Simulation summary

[r²SCAN] TiPS (space group Immm): PDOS(E_F) of titanium 3d orbitals per eV per atom of Ti = 0.23, PDOS(E_F) of phosphorus 3p orbitals per eV per atom of P = 0.097, PDOS(E_F) of sulfur 3p orbitals per eV per atom of S = 0.049
[r²SCAN] TiRhSn (space group P63/mmc): PDOS(E_F) of titanium 3d orbitals per eV per atom of Ti = 0.80, PDOS(E_F) of rhodium 4d orbitals per eV per atom of Rh = 0.36, PDOS(E_F) of tin 5s orbitals per eV per atom of Sn = 0.019, PDOS(E_F) of tin 5p orbitals per eV per atom of Sn = 0.19